{"formula": "Al3P2As", "sg": "P3m1, #156", "xc": "PBEsol+D3(BJ)", "electron effective mass [electron masses]": 0.31}